Calculated properties

compound; space group; system; method; remark; result; observed
cubic AlSb; F4̄3m; neutral Al-site vacancy, 32-atom cell, Sb-rich; PBE+D3(BJ); -; defect formation energy 2.5 eV; -
beta-BaZn₂As₂; -; (101) slab, 7.8 Å film; DFT-r2SCAN; doubtful: it includes the strain energy of another functional's geometry; surface energy 0.6 J m-2; -
hexagonal GaTe; P63/mmc; sheet, 3 layers; r²SCAN+D3(BJ); -; CBM depth below vacuum 4.1 eV; -
C40 TaSi₂; P6₄22; (0001) slab, 10.9 Å film; DFT-PBE; -; vacuum work function 4.2 eV; TaSi2 (P6222): work function 4.71 eV (298 K)
YScB2O6; R-3; neutral B vacancy, 40-atom cell; r²SCAN+rVV10; -; "total spin magnetic moment of the cell 3 μ_B; max. atomic spin moment ms 0.552 μ_B"; -
tetragonal ordered MgSn₀.₅Si₀.₅N₂; I4̄; neutral N interstitial, 32-atom cell; HSE06@PBE; -; "calculated largest Eg near the Fermi energy 2.174 eV; calculated HOMO-LUMO gap 2.174 eV; total spin magnetic moment of the cell 1 μ_B; max. atomic spin moment ms 0.203 μ_B"; -
ReSTe; R3m; sheet, 1 layer; DFT-PBEsol; doubtful: it includes the strain energy of another functional's geometry; ΔHf -0.1 eV per atom; -
Cu; -; (001)-oriented film, about 11 Å thick, with Ni for the outermost Cu; DFT-PBEsol; -; net spin moment 0.2 μ_B/atom; -